DFT results

When a defect complex of an O vacancy and 2 N substituted for 2 adjoining O in the vicinity of the a-SiO2–a-InGaZnO4 interface (structural model 2) (at a depth of 0.5 Å in amorphous InGaZnO4 from interface 2) is calculated with HISS (remark: one site in one model; the defect moves or rebonds away from this site; a lower structure may be missing; includes a wider rearrangement of the stack; an unsure charge correction; not checked against measurements), the defect passivation energy versus isolated N2 and O2 molecules, negative if exothermic, EF at mid-gap of amorphous InGaZnO4 is 6.47 eV.